* Cr3Ge [P6_3/mmc]: DFT-LDA density of states within about 0.2 eV of the Fermi energy 0.921 states/eV per atom
* HfZrTaS6 [P3m1], pressure: 2 GPa: r2SCAN+rVV10 density of states within about 0.2 eV of the Fermi energy 0.287 states/eV per atom
* D022 VNi3: r2SCAN-L density of states within about 0.2 eV of the Fermi energy 0.651 states/eV per atom, Fermi velocity averaged over the Fermi surface 2.775 10⁵ m/s
* Zr2Ta2C3 [C2/m]: EV93 density of states within about 0.2 eV of the Fermi energy 0.306 states/eV per atom
* SrLaRu2Ge2 [P4mm]: DFT (PBEsol) density of states within about 0.2 eV of the Fermi energy 0.756 states/eV per atom
* V2Al [I4/mmm], in the Nb2Al lattice: rev-vdW-DF2 density of states within about 0.2 eV of the Fermi energy 1.289 states/eV per atom, Fermi velocity averaged over the Fermi surface 2.094 10⁵ m/s
* FeTi2Si2 [P4/mbm], under biaxial strain of +1.5% in the (100) plane: r2SCAN meta-GGA density of states within about 0.2 eV of the Fermi energy 0.418 states/eV per atom, spin polarization ratio near the Fermi energy -16.81 %, largest local magnetic moment (spin contribution) 2.304 Bohr magnetons
* CoPtNi2Al4 [P4mm]: PBEsol+SOC density of states within about 0.2 eV of the Fermi energy 0.430 states/eV per atom, largest local magnetic moment (spin contribution) 0.424 Bohr magnetons, maximum absolute m_orb over all atomic sites 0.016 Bohr magnetons
* Cd3SiO [Imma]: N12 density of states within about 0.2 eV of the Fermi energy 0.186 states/eV per atom
* TaNi2P2 [P-3m1]: r2SCAN meta-GGA density of states within about 0.2 eV of the Fermi energy 0.512 states/eV per atom
* Fe5Ga [P4/mmm]: DFT (PBEsol) density of states within about 0.2 eV of the Fermi energy 1.160 states/eV per atom, spin polarization ratio near the Fermi energy -9.03 %, isotropic shear modulus μ (Hill approximation) 75.22 GPa, E_Hill 193.3 GPa, c11 186.6 GPa, c12 99.97 GPa
* TaW4Cr4 [I4/mmm], pressure: 12 GPa: DFT (PBEsol) density of states within about 0.2 eV of the Fermi energy 0.548 states/eV per atom
* NiRhPdGa [F-43m], under biaxial strain of -1% in the (001) plane: DFT (PBEsol) density of states within about 0.2 eV of the Fermi energy 1.145 states/eV per atom, Fermi velocity averaged over the Fermi surface 1.707 10⁵ m/s, spin polarization ratio near the Fermi energy -61.05 %, largest local magnetic moment (spin contribution) 0.539 Bohr magnetons, E_MAE (easy axis > 0) 0.007 meV atom⁻¹, magnetocrystalline anisotropy energy density (positive for an easy axis) 0.088 MJ/m³
* Ta5WCo4 [P4/mmm]: HISS density of states within about 0.2 eV of the Fermi energy 0.635 states/eV per atom
* TaNbNi [Fmmm]: HSE06 hybrid DFT density of states within about 0.2 eV of the Fermi energy 0.813 states/eV per atom
* BaGe2 (barium digermanide) [P6/mmm]: DFT-LDA density of states within about 0.2 eV of the Fermi energy 0.430 states/eV per atom, isotropic shear modulus μ (Hill approximation) 16.28 GPa, E_Hill 43.81 GPa, c11 67.50 GPa, c12 57.17 GPa, c13 27.06 GPa